Computed values

| Compound | Symmetry | Theory | Curie Weiss temperature [K] |
|---|---|---|---|
| Nb6FeCo | Pm-3 | r²SCAN | -266 |
| Ba3ZrV2O9 | C2 | r2SCAN+U | 22 |
| Mo2(PO4)3 | P-1 | r2SCAN+U | 11 |
| alpha-NiMoO4 | C2/m | r2SCAN+U | 15 |